Computed values

Compound  Symmetry  System  Functional  Remark  Result
iridium  Fm-3m  self-supporting film (orientation (110), thickness 2.32 nm), number of atomic layers: 17, T: 300 K, transport axis: [001]  RPBE on rescaled r²SCAN geometries  not checked against measurements  ballistic conductance per width (Fermi level shifted by -0.2 eV) 34.3 G₀/nm; ballistic conductance per width (Fermi level shifted by -0.1 eV) 36.3 G₀/nm; ballistic conductance per width (Fermi level shifted by +0.1 eV) 39.5 G₀/nm; ballistic conductance per width (Fermi level shifted by +0.2 eV) 41.0 G₀/nm
Sn-substituted perovskite CaTiO3 (3 Sn on Ti sites per 8 formula units)  -  one SQS supercell, lattice and ions fully relaxed  LDA  not checked against measurements  energy relative to 0.625 perovskite CaTiO3 + 0.375 perovskite CaSnO3 41.3 meV per formula unit
the asymmetric 90.0° tilt grain boundary about [110], (-1 1 0)/(0 0 -1) in CsCl-type RuAl  -  -  r2SCAN  not checked against measurements  grain boundary energy 1.55 J/m²
Ag2ScAl  Fm-3m  r2SCAN structure  r²SCAN with spin–orbit coupling + Boltzmann transport with a constant mean free path  the same calculation in r2SCAN missed its lab check  ordinary weak-field Hall coefficient at 295 K (negative if electron-like) 2.76 ×10⁻¹⁰ m³/C
Ga2O3 with an amorphous structure  -  O atom (neighbours Ga at 1.86 Å (which has 3 O), Ga at 1.88 Å (4 O), Ga at 1.90 Å (5 O); 2.98 Å from the defect) at an O vacancy (charge +1; the missing O was bonded to 4 Ga; nearest metals Ga at 1.8 Å, Ga at 2.2 Å, Ga at 2.2 Å, Ga at 2.3 Å and Ga at 3.4 Å)  LAK on r²SCAN geometries  a learned potential made the glass; this form is never the stable one in HSE06  net s spin on the atom (in its PAW sphere) 0.004 electrons; net p spin on the atom (in its PAW sphere) 0.056 electrons
a-InGaZnO4 model prepared by cooling at 270 K/ps  -  O atom (bonded to 2 In, 1 Ga and 1 Zn at 1.84 to 2.30 Å), sample 2, generated by quenching, no defect introduced  r²SCAN with semicore states  such values missed their lab check; a learned potential made the glass  quadrupole coupling C_Q of ¹⁷O -3.05 MHz
GaMe3 adsorbed on fluorinated rutile SnO2(110), with 4.7 terminal F and 4.7 bridging F per nm²  -  coverage 0.78 per nm², reacted: split into GaCH3 (on F and O) and C2H6 (unbound), 2 Ga-C bonds opened and 1 C-C bond formed  r²SCAN+rVV10  not checked against measurements; electrons probably enter the slab's conduction band, so it's sensitive to the cell and method; depends on the slab's thickness; other products may be lower  reactive adsorption energy from the gas (negative if exothermic) -2.57 eV
Si2CN4  Aea2  interstitial As, in the growth that favours it most, with chemical potentials relative to the elements of 0 eV for As  r²SCAN with HSE06 band edges  a lower state may be missing; an unsure finite-size correction; not checked against measurements  formation energy with Fermi level at valence band top (charge +3) -0.44 eV; formation energy with Fermi level at valence band top (charge +2) 0.24 eV; formation energy with Fermi level at valence band top (charge -3) 16.10 eV